[r²SCAN] Nb2N (niobium subnitride) in P-31m, no. 162, migration of the O interstitial, at the energy maximum along the (001) in-plane migration path, O 4-fold coordinated by Nb: minimum O-Nb distance = 2.00 angstrom, d(O–nearest ideal Nb site) = 1.55 angstrom, jump length of O = 1.74 angstrom